Calculated properties

## TaNb3O8F4 (space group Pmm2)
hybrid DFT (HSE06) results
alloy formation enthalpy from the Imma parent compounds TaO2F and NbO2F: -0.763 meV/atom